DFT results

[RPBE//rev-vdW-DF2] reaction Rh(acac)(cod)* → Rh(acac)* + cod* on Rh(211) precovered with 5.6 Al per nm², 1.78 nm² cell, acac: acetylacetonate, cod: 1,5-cyclooctadiene (remark: the clean surface was searched harder than the layer): transition-state energy relative to that on the clean surface, both referenced to the gas phase = 0.16 eV
[r2SCAN+rVV10] clean silicon (001) 2×1 surface under an equibiaxial in-plane strain of +3.0%, reaction In (adatom) + Si (top layer) → In (top layer) + Si (adatom) (an adatom's exchange into the top layer), A = 2.51 nm² per surface cell (remark: a bare dimer is flat rather than buckled in some state; a structure isn't fully relaxed; its electronic state is in doubt; on this stretched face a flat dimer may be lower): zero-point energy difference between transition state and initial state = -0.02 eV
[r2SCAN molecular dynamics] reconstructed OH-terminated amorphous InGaZnO₄ surface after OH-to-F exchange at 3.4 nm⁻², recoil ejection of InF from the surface, InF launched outward along the surface normal with 8.959 eV, all its atoms at one velocity, 4 In-O and 1 In-F surface bonds, In 1.99 Å below the highest atom, 1.16 nm² cell at 0 K, single run, the outgoing fragment being the kicked atoms with any ligands still hanging on, minus any that broke away (remark: may be off, as the trajectory didn't conserve energy well; a learned potential made the glass): spin moment integrated in the departing fragment's atomic spheres at 14.8 fs = 0.00 μB, spin moment integrated in the departing fragment's atomic spheres at 31.3 fs = 0.00 μB, spin moment integrated in the departing fragment's atomic spheres at 47.8 fs = 0.00 μB, spin moment integrated in the departing fragment's atomic spheres at 70.3 fs = 0.00 μB, spin moment integrated in the departing fragment's atomic spheres at 95.8 fs = 0.00 μB, spin moment integrated in the departing fragment's atomic spheres at 133.3 fs = 0.00 μB
[HSE06 on r2SCAN geometries] a-In-Ga-O (cation ratio In:Ga = 1:5), O atom (bonded to 3 Ga; 3.80 Å from the defect) at an O vacancy with two H 3.9 and 4.1 Å away (charge 0; as two H on metals; the missing O was bonded to 3 Ga; the metals nearest to the vacant site are Ga at 2.1 Å, Ga at 2.1 Å, Ga at 2.8 Å, Ga at 2.9 Å and Ga at 2.9 Å) (remark: such values missed their lab check; a learned potential made the glass; includes a lasting rearrangement of the glass): C_Q(¹⁷O) = 6.14 MHz
[r2SCAN + T-matrix and Boltzmann transport] ZB indium arsenide, Al interstitial defect (Alᵢ), 1E20 defects/cc, defect charge +3, free-carrier scattering off (remark: this method missed its lab check on dopants that give free carriers; the defect's scattering is probably a little low; the host's gap nearly or wholly closes in this functional): κL (300 K, massless defect, IFC perturbation only) = 13.7 W/m-K
[r2SCAN with half a core hole] a-In-Zn-O (cation ratio In:Zn = 1:2), O atom (neighbours Zn at 1.94 Å (which has 4 O), Zn at 1.97 Å (4 O), Zn at 2.07 Å (4 O), In at 2.14 Å (6 O)), sample 2, generated by quenching, no defect introduced, smeared by 1 eV, energy axis anchored to the peak position measured for ZnO (remark: not checked against measurements; a learned potential made the glass): cross section at the 1st of 4 maxima in the O K-edge NEXAFS spectrum = 1.19 Mb, O K-edge XAS peak cross-section (peak 2 of 4) = 1.21 Mb, photoabsorption cross-section σ at the 3rd of 4 O K-edge peaks = 1.09 Mb, O K-edge NEXAFS peak height (absolute cross section, 4th of 4 peaks) = 0.49 Mb
[PBEsol on r2SCAN+rVV10 geometries] perovskite BaTiO₃ with 1 Ba replaced by La and 1 Ti by Sc in a supercell of 8 formula units, single SQS realization in space group R3m, no external stress, a ≤ b ≤ c in the pseudocubic frame (remark: not checked against measurements): mean Z*aa(Ti) = 6.11 e, ⟨Z*bb⟩ of Ti = 6.11 e, mean Ti Born charge Z* parallel to the c axis = 6.11 e, mean Z*aa(Sc) = 5.00 e, ⟨Z*bb⟩ of Sc = 5.00 e, mean Sc Born charge Z* parallel to the c axis = 5.00 e
[one-shot HSE06 on r2SCAN+rVV10 orbitals and geometries] a free-standing (111) film of 6 cation layers cut from polar orthorhombic (Pca21) Hf0.5Zr0.5O2, polar axis c, Hf and Zr in alternate planes, with 1 × (OH⁻ added on the positive face and H⁺ added on the negative face), doped with 2 Gd for Hf and 1 O vacancy per 45 Å² cell, dopants in the outermost cation layer at the polarization's negative face (remark: not checked against measurements; includes a lasting rearrangement of the host): E_sol (from bixbyite Gd₂O₃, releasing m-HfO₂) = -0.525 eV per Gd
[PBEsol on HSE06 geometries] 4H-silicon carbide (P6₃mc, No. 186), Al–Al complex (Al_Si–Al_Si), 4H polytype, charge 0, spin 1, on the quasi-cubic site of Si and the quasi-cubic site of Si, about Cs symmetry, nucleus: C with 3 Si at 1.86 Å and 1 Al at 1.97 Å, 3.26 Å from the atom with the most spin, mean of 2 alike (remark: the ground state is unsure; probably depends on the cell's size): isotropic ¹³C hyperfine coupling constant = 1.58 MHz, ¹³C anisotropic hyperfine parameter b (A∥ = a + 2b) = 2.28 MHz, ∫(ρ↑ − ρ↓) dV over the atom's Voronoi cell = 0.070 electrons
[r2SCAN+rVV10] Sn adatom on bare TiC(100) (remark: this method missed its lab check on barriers): Ed (hopping, easiest direction) = 0.072 eV
[r²SCAN] AlOs (Pm3̄m, No. 221), vacancy-assisted Ca migration, on the Al sublattice, in a pair with one Al vacancy (remark: in the lowest pair an atom of Os has filled the Al vacancy and left its own site empty): Bader charge of Ca in the lowest-energy configuration = 1.17 e, m_Ca, lowest-energy state = 0 μB, defect relaxation volume in the ground state = 8.7 Å^3, minimum Ca-Os distance in the ground state = 2.70 Å, minimum Ca-Al distance in the ground state = 2.90 Å
[transition-state theory on r2SCAN+rVV10] amorphous As2Se3, reaction As-As + HF → As-F + H-As of one molecule with one As-As bond, at one 2.55 Å bond picked for a low transition state, with the attacked As bonded to 2 Se and 1 As, and the leaving As to 2 Se and 1 As at angles of 101° and 103° to the bond (remark: not checked against measurements; a learned potential made the glass; other bonds change too; the highest of 3 saddles; no tunnelling or back reaction): base-10 logarithm of the ZPE-inclusive rate prefactor in s⁻¹ at 25 °C = 13.1, log10(k/s⁻¹) at 400 °C, with the molecule already next to the bond = 3.1, log10 of the reaction rate per bond in s⁻¹ at 400 °C, in equilibrium with the gas at 1 bar = 0.2, base-10 logarithm of the ZPE-inclusive rate prefactor in s⁻¹ at 400 °C = 12.2, log10(k/s⁻¹) at 900 °C, with the molecule already next to the bond = 6.7, log10 of the reaction rate per bond in s⁻¹ at 900 °C, in equilibrium with the gas at 1 bar = 2.6
[GGA-PBEsol] zinc-blende indium phosphide (F4̄3m, No. 216), In-site Sr (Sr_In), net charge -1 e: isotropic on-site force constant of Sr = 6.9 eV/Å²
[r²SCAN] a-Ga-Zn-O (cation ratio Ga:Zn = 1:2), O atom (bonded to 1 Ga and 3 Zn; to 1 Ga and 2 Zn without the defect; 3.61 Å from the defect) at an O vacancy (charge +2; the missing O was bonded to 3 Zn; nearest metals Zn at 1.8 Å, Zn at 1.9 Å, Ga at 3.0 Å, Ga at 3.1 Å and Ga at 3.2 Å) (remark: not checked against measurements; a learned potential made the glass; includes a lasting rearrangement of the glass; without the cell's charged background, about 0.2 eV higher per unit of positive charge; with the core hole its sign may differ): initial-state O 1s core-level shift (CLS) from the mean O binding energy in the defect-free film = -0.37 eV, O 1s binding energy shift without final-state effects, relative to the same atom in the absence of the defect = 0.30 eV
[rev-vdW-DF2] palladium incorporated at one Al lattice site 1.1 Å beneath the Al₃Ta(110) surface (Al-terminated): Pd z-coordinate relative to the top atoms of the clean slab (positive towards vacuum) = -0.97 Å, Pd displacement from the ideal lattice site = 0.08 Å, closest palladium–aluminum contact distance = 2.61 Å, closest palladium–tantalum contact distance = 2.84 Å, q_Bader(Pd) = -1.61 e, largest shift in a host atom's position = 0.11 Å
[r2SCAN with HSE06 band edges] tungsten trioxide (P2₁/c, No. 14), O-site Se (Se_O), 4e position, CN = 2 (W), average neighbour distance 1.97 Å (remark: a lower state may be missing; not converged with the cell's size; the host's gap is unsure): (+2/0) thermodynamic transition level above the valence band edge = 2.40 eV, (+2/0) thermodynamic transition level below the conduction band edge = 0.71 eV